{"compound": "rock salt rubidium bromide", "method": "revPBE+D3", "highest zone-centre mode frequency (LO/TO splitting included) [cm-1]": 122, "zone-centre longitudinal optic mode frequency [cm-1]": 122, "experimental value": "zone-centre LO phonon 130 cm⁻¹ (NaCl structure, 80 K, inelastic neutron scattering)"}
{"compound": "3C-carborundum", "method": "r2SCANh", "highest zone-centre mode frequency (LO/TO splitting included) [cm-1]": 995, "zone-centre longitudinal optic mode frequency [cm-1]": 995, "experimental value": "zone-centre LO phonon 970 cm⁻¹ (β)"}
{"compound": "Cs2AgBiBr6", "space_group": "Fm-3m", "method": "BLYP", "highest zone-centre mode frequency (LO/TO splitting included) [cm-1]": 149}
{"compound": "ferroelectric sodium nitrite", "method": "r2SCAN", "highest zone-centre mode frequency (LO/TO splitting included) [cm-1]": 1385}